First-principles data

When a C atom (in C5HF6O2; bonded to H and 2 C) of reacted hexafluoroacetylacetone (enol) (split into C5HF6O2 (on Zr) and H (on O)) on ZrO2(-111) (monoclinic, hydroxylated, bridging OH at 4.5 nm⁻²) (adsorption density 0.75 nm⁻²) is calculated with PBEsol ΔSCF on r²SCAN+rVV10 geometries (remark: not checked against measurements; other products may be lower), the C 1s core-electron binding energy shift (ΔCEBE) relative to C bonded to H and 2 C in the free Hhfac molecule is -1.71 eV.
We ran HSE06 ΔSCF on r²SCAN+rVV10 geometries on a C atom (in CH2O; bonded to 2 H and O, and to O of the surface) of reacted HCHO (turned into CH3O2 (with OH from the slab, on Si)) on hydroxylated α-quartz SiO2(0001) (9.7 geminal OH/nm²) (adsorption density 0.70 nm⁻²) (remark: not checked against measurements; other products may be lower) and found that its C 1s CLS (reference: C bonded to 2 H and O in HCHO gas) is -0.74 eV.
When a C atom (in C3H7Cl2Si; bonded to 2 H and 2 C) of reacted Si(nPr)Cl3 (split into C3H7Cl2Si (on Hf and O) and Cl (on Hf)) on (-111)-oriented monoclinic HfO2 after surface hydroxylation (2.3 × 10¹⁴ terminal and 2.3 × 10¹⁴ bridging OH groups/cm²) (adsorption density 0.76 nm⁻²) is calculated with PBEsol ΔSCF on r²SCAN+rVV10 geometries (remark: not checked against measurements; other products may be lower), the core-level C 1s binding-energy shift (relative to C bonded to 2 H and 2 C in gaseous Si(nPr)Cl3) is -1.49 eV.
When a C atom (in CH3; bonded to 3 H, and to Si of the surface) of reacted InMe3 (split into C2H6FIn (with F from the slab, with no bond to the surface) and CH3 (on Si)) on (2×1)-reconstructed Si(100) surface with each dimer atom capped by one F (adsorption density 0.85 nm⁻²) is calculated with HSE06 ΔSCF on r²SCAN+rVV10 geometries (remark: not checked against measurements; other products may be lower), the ΔBE(C 1s) vs. C bonded to 3 H and In in InMe3(g) is 0.78 eV.
We ran HSE06 ΔSCF on r²SCAN+rVV10 geometries on a C atom (bonded to 3 H and C; one of 3 alike) of intact adsorbed AlEt3 on hydroxylated α-Al2O3(0001), with 15.3 bridging OH per nm² (coverage 0.73 per nm²) (remark: not checked against measurements) and found that its C 1s binding energy shift relative to C bonded to 3 H and C in gas-phase AlEt3 is -1.74 eV.
When a C atom (bonded to 3 H and C; one of 2 alike) of intact adsorbed tricarbonyl(2,3-dimethylbutadiene)ruthenium on bare W(110) (coverage 0.88 per nm²) is calculated with PBEsol ΔSCF on r²SCAN+rVV10 geometries (remark: not checked against measurements; at best metastable, as a reacted form is lower; a charge-transfer final state, so the main line may lie higher), the core-level C 1s binding-energy shift (relative to C bonded to 3 H and C in gaseous Ru(dmbd)(CO)3, after adding the adsorbate-free surface's work function) is -0.95 eV.
When a C atom (in C4H11OSi; bonded to 3 H and Si, and to Ru of the surface) of reacted SiMe3(OEt) (split into C4H11OSi (on Ru) and CH3 (on Ru)) on bare Ru(0001) slab (adsorption density 0.99 nm⁻²) is calculated with PBEsol ΔSCF on r²SCAN+rVV10 geometries (remark: not checked against measurements; other products may be lower), the core-level C 1s binding-energy shift (relative to C bonded to 3 H and Si in gaseous SiMe3(OEt), after adding the adsorbate-free surface's work function) is -1.07 eV.
We ran PBEsol ΔSCF on r²SCAN+rVV10 geometries on a C atom (in C9H9O3Ru; bonded to O and Ru) of the adsorbed product of the step Ru(dmbd)(CO)3 → C9H9O3Ru* + H* (Ru(dmbd)(CO)3 dissociates at a C-H bond of one of the diene's methyls; dmbd = 2,3-dimethylbutadiene) on bare Pt(111) slab (adsorption density 0.94 nm⁻²) (remark: not checked against measurements; the program warned about the relaxation's electronic state; the product may have lower forms) and found that its C 1s XPS chemical shift vs. C bonded to O and Ru in the free Ru(dmbd)(CO)3 molecule, corrected by adding the bare surface's work function is -0.78 eV.
When a C atom (bonded to 3 H and N; one of 2 alike) of intact adsorbed HNMe2 on Mo(110), with half a layer of O in threefold hollows (2×1) (coverage 0.89 per nm²) is calculated with RPBE ΔSCF on r²SCAN+rVV10 geometries (remark: not checked against measurements), the core-level C 1s binding-energy shift (relative to C bonded to 3 H and N in gaseous HNMe2, after adding the adsorbate-free surface's work function) is -0.70 eV.
When a C atom (bonded to 2 C and O, and to Ni of the surface) of intact adsorbed acetylacetone (enol) on bare Pnma-NiSi(010) (shortest cell edge along b) (adsorption density 0.89 nm⁻²) is calculated with r²SCAN ΔSCF on r²SCAN+rVV10 geometries (remark: not checked against measurements; the thin slab distorts; the surface is metastable, as it has a lower form), the core-level C 1s binding-energy shift (relative to C bonded to O and 2 C in gaseous Hacac, 1.31, 1.38 and 1.49 Å from its heavy neighbours, after adding the adsorbate-free surface's work function) is -1.93 eV, the initial-state part of the C 1s shift (relative to C bonded to O and 2 C in gaseous Hacac, 1.31, 1.38 and 1.49 Å from its heavy neighbours, after adding the adsorbate-free surface's work function) is 1.17 eV and the final-state (screening) part of the C 1s shift (relative to C bonded to O and 2 C in gaseous Hacac, 1.31, 1.38 and 1.49 Å from its heavy neighbours, after adding the adsorbate-free surface's work function) is -3.10 eV.